{"formula": "clean Si(111)-2×2 with adatoms", "case": "gain peak (mostly the symmetric C-H stretch of CH3 bonded to Si) in the infrared difference spectrum (after less before, reacting groups only, field normal to the surface, 20 cm-1 line width) of the step SiH3CH3(g) → SiH2CH3* + H* (at an adatom and the nearest rest atom (bare Si and bare Si)), 1.5 nm² cell", "xc": "r2SCAN+rVV10", "remark": "not checked against measurements; this method's intensities are noisy on Si and Ge, and weak ones by twofold or more; the product may have lower forms", "per-cell gain in infrared absorption intensity, given as that of one equally tall line [km/mol]": 1.5}